DFT results

Crystal & Symmetry & System & Method & Remark & Defect formation energy [eV] \\
\hline
PtZr2Si2 & Immm & neutral antisite Pt on the Si sublattice (Pt_{Si}), 35-atom host supercell, chemical potentials taken from the elemental phases & DFT (PBEsol) & - & 0.69 \\
SnGe7 & Pm & neutral Sn vacancy (site 1 of 2), 32-atom cell, Ge-rich & DFT (r2SCAN) & - & 2.71 \\
dinickel germanide & P-62m & neutral antisite Ge on the Ni sublattice (Ge_{Ni}) (13-fold site), supercell of 27 atoms, under germanium-rich conditions & DFT (PBEsol) & - & 0.69 \\
AlIn5As6 & P31m & neutral In vacancy (V_{In}) (site 1 of 2), 36-atom host supercell, chemical potentials taken from the elemental phases & DFT (PBEsol) & doubtful & 3.18 \\
AgAu3Sn & C2/c & neutral Ag vacancy, 30-atom cell, from the pure elements & hybrid DFT (HSE06) & doubtful: it includes the strain energy of another functional's geometry & 0.23 \\
Ru3WGe4 & R3 & neutral antisite Ru on the W sublattice (Ru_{W}), 32-atom host supercell, chemical potentials taken from the elemental phases & MACE-MPA-0 (machine-learned potential) & - & -0.68 \\
GaIn2Mg7 & P3m1 & neutral Mg vacancy (V_{Mg}) (next to 4 In and 6 Mg), 70-atom host supercell, chemical potentials taken from the elemental phases & hybrid DFT (HSE06) & doubtful: it includes the strain energy of another functional's geometry & 0.52 \\
SnAlCuSe4 & Imma & neutral native Cu interstitial (Cu_{i}), 28-atom host supercell, chemical potentials taken from the elemental phases & DFT (PBEsol) & - & 0.36 \\
Pt5Cu6 & P1 & neutral B interstitial, 33-atom cell, Pt-rich & DFT (r2SCAN) & - & 0.19 \\
TaNb3C2 & Pmn21 & neutral Nb vacancy (site 1 of 3), 24-atom cell, from the pure elements & r²SCAN+SOC & - & 4.96 \\
AlCa2GeP & P21/m & neutral Ge vacancy (V_{Ge}), 30-atom host supercell, chemical potentials taken from the elemental phases & DFT (PBEsol) & doubtful: it relaxed to a cell whose proportions differ from the given one's by over 8% & 2.23 \\
SnSc8Sb5 & I-4 & neutral N in an interstitial position (N_{i}), 28-atom host supercell, chemical potentials taken from the elemental phases & optPBE-vdW & doubtful: it includes the strain energy of another functional's geometry & -0.61 \\
CaMg2Cu2 & I4/mmm & neutral Ca-on-Mg antisite, 25-atom cell, from the pure elements & MACE-MPA-0 (machine-learned potential) & - & 0.39 \\
MoTiW2Te8 & Pmm2 & neutral Cu in an interstitial position (Cu_{i}), 24-atom host supercell, chemical potentials taken from the elemental phases & r²SCAN-L & doubtful: it includes the strain energy of another functional's geometry & 1.31 \\
ZnPbS2 & P3m1 & neutral Pb vacancy (V_{Pb}) (3-fold site), 32-atom host supercell, chemical potentials taken from the elemental phases & BEEF-vdW & doubtful: it includes the strain energy of another functional's geometry & 2.81 \\
scheelite-type lutetium phosphate & - & neutral Lu vacancy (V_{Lu}), 24-atom host supercell, chemical potentials taken from the elemental phases & SOGGA11 & doubtful: it includes the strain energy of another functional's geometry & 12.79 \\
Ir2RuNb & P4/mmm & neutral antisite Nb on the Ru sublattice (Nb_{Ru}), 32-atom host supercell, chemical potentials taken from the elemental phases & SOGGA & doubtful: it includes the strain energy of another functional's geometry & 0.02 \\
In5AlP6 & Pmm2 & neutral Al-on-P antisite (site 3 of 4), 24-atom cell, from the pure elements & SCAN+rVV10 & doubtful: it includes the strain energy of another functional's geometry & 2.77 \\
Rh9La2Sr & R-3m & neutral Rh vacancy (V_{Rh}) (site 1 of 3), 36-atom host supercell, chemical potentials taken from the elemental phases & r²SCAN+D3(BJ)-ATM+SOC & doubtful: it includes the strain energy of another functional's geometry & 1.74 \\
InTi3 & Pm-3n & neutral In vacancy (V_{In}), supercell of 32 atoms, under titanium-rich conditions & rev-vdW-DF2 & doubtful: it includes the strain energy of another functional's geometry & 2.85 \\
Al3InPAs3 & P3m1 & neutral As vacancy (V_{As}) (site 2 of 3), 32-atom host supercell, chemical potentials taken from the elemental phases & hybrid DFT (HSE06) & doubtful: it includes the strain energy of another functional's geometry & 4.38 \\
Bi2Ba4S & C2/m & neutral native S interstitial (S_{i}), 28-atom host supercell, chemical potentials taken from the elemental phases & DFT (PBEsol) & - & -1.78 \\
Ga2Au3Y & P-1 & neutral antisite Y on the Au sublattice (Y_{Au}) (next to 3 Au, 5 Ga and 2 Y), 24-atom host supercell, chemical potentials taken from the elemental phases & DFT (r2SCAN) & doubtful: it includes the strain energy of another functional's geometry & 0.28 \\
Sn4GeSi3 & P1 & neutral Sn vacancy (V_{Sn}) (next to 2 Si and 2 Sn), 32-atom host supercell, chemical potentials taken from the elemental phases & hybrid DFT (HSE06) & doubtful: it includes the strain energy of another functional's geometry & 1.85 \\